First-principles data

## hexagonal La2O3, F atom occupying an O lattice site (F_O), charge 0, spin 1/2, on the O site with 6 La at a mean 2.73 Å, about C3v symmetry, nucleus: La with 7 O at 2.31 to 2.76 Å, 3.97 Å from the atom with the most spin, mean of 3 alike
DD-PBE0 on HSE06 geometries results
remark: hardly checked against measurements for such a metal; this charge is never the stable one; the defect's images may have set the spin's place; the orbital term is left out, and may be large; the isotropic part lacks core polarization
isotropic ¹³⁹La hyperfine coupling a: 14.5 MHz
axial ¹³⁹La hyperfine coupling b (A∥ = a + 2b): 0.29 MHz